Compound	Space group	System	Theory	Result
AgBiSF2	Cmcm	(100) surface plane, 3.8 Å slab	HSE	computed minimum direct energy gap 4.265 eV
RbPdCuF5	Imma	neutral Pd-on-Cu antisite, 32-atom cell, from the pure elements	GGA-PBEsol	E_f 1.38 eV
RuCo3Si8	Fmmm	-	GGA-PBEsol	average DOS within approximately ±0.4 eV of the Fermi level 0.439 states/eV per atom
V5Pd	C2/m	(100) surface plane, 8.9 Å slab	SevenNet-l3i5 (machine-learned potential)	E_surf 2.90 J m-2